First-principles data

According to DFT-PBEsol, Mn2Pb3Se3Te2 in R-3m, rhombohedral has a magnetic moment of 1.00 μB per atom.

According to PBEsol+SOC, Tl2MnF6 in P-3m1, trigonal has a magnetic moment of 0.33 μB per atom.

According to v2-sregTM, Nb3Fe in P4/mmm, tetragonal has a magnetic moment of 0.15 μB per atom.

At the MVS level, Cr2MoZn12 in I4/m, tetragonal (on the lattice of Cr2MoAu12) shows a magnetic moment of 0.62 μB per atom.

At the DFT-r2SCAN level, Fe2C (diiron carbide) in I4/mcm, tetragonal (at 4 GPa) shows a magnetic moment of 1.52 μB per atom. Experiment gives Fe2C (χ, C2/c) at ambient pressure a saturation moment per atom of 1.17 μB.

At the DFT-r2SCAN level, NbMn3Pd12 in P4/mmm shows a magnetic moment of 0.89 μB per atom.

At the r²SCAN+SOC level, CoAg3 in Pm-3m, cubic (remark: doubtful) shows a magnetic moment of 0.50 μB per atom.

At the DFT-r2SCAN level, FePt6Ni in P4/mmm, tetragonal (+2% biaxial strain in the (001) plane) shows a magnetic moment of 0.28 μB per atom.

According to r²SCAN0, tetragonal bismuth ferrite has a magnetic moment of 0.00 μB per atom. In experiments on BiFeO3 (perovskite), the saturation moment per atom is 0.01 μB (in a saturating field, 5 K, weak ferromagnetism of canted antiferromagnet, epitaxial film, SQUID magnetometry).

At the HISS level, RuCo3Pt2Ni2 in P-4m2 (at 4 GPa) shows a magnetic moment of 1.38 μB per atom.

According to DFT-PBEsol, FeCo2Ni in I-4m2, tetragonal (+0.8% biaxial strain in the (001) plane) has a magnetic moment of 1.58 μB per atom.

At the WC level, CsCl-type cobalt monosilicide shows a magnetic moment of 0.26 μB per atom.

According to PBEsol+SOC, AcMnTeO6 in P312, trigonal has a magnetic moment of 0.44 μB per atom.

According to DFT-PBEsol, Y2MnS4 in Cmc21, orthorhombic (spins ferromagnetic) has a magnetic moment of 0.71 μB per atom.

According to DFT-r2SCAN, MgCoFe2B in P4/mmm, tetragonal has a magnetic moment of 1.17 μB per atom.

At the DFT-PBEsol level, Fe5Sn2Si in Cmmm, orthorhombic (+3% uniaxial strain along [010]) (remark: not the ground state) shows a magnetic moment of 0.20 μB per atom.

According to r²SCAN+rVV10, Co3FeSe4S4 in C2/m has a magnetic moment of 0.16 μB per atom.

According to DFT-PBEsol, AgMn2SbTe4 in I-42m, tetragonal (on the lattice of AgCu2SbTe4) has a magnetic moment of 1.04 μB per atom.

According to DFT-PBEsol, NaMnO2 (sodium manganese dioxide) in P-1, triclinic (on the lattice of AgMnO2) has a magnetic moment of 0.00 μB per atom.

According to DFT (LDA), C4H12Br4FeAs in F-43m, cubic (at 2 GPa) has a magnetic moment of 0.23 μB per atom.

At the DFT-PBEsol level, CoPt4 in I4/mmm (spins alternating (101) planes) shows a magnetic moment of 0.00 μB per atom.

According to DFT-HSE06, LaCoO3 in P4/mbm has a magnetic moment of 0.00 μB per atom. When LaCoO3 (phase not stated) is measured, the saturation moment per atom is 0.12 μB (10 K, tensile-strained epitaxial film on LSAT(110), magnetization curve).

According to HSE06+D3(BJ), MnI2 (manganese iodide) in C2/m, monoclinic has a magnetic moment of 0.00 μB per atom.

According to DFT (LDA), C18H19I2FeN6O3S2 in Cc, monoclinic has a magnetic moment of 0.10 μB per atom.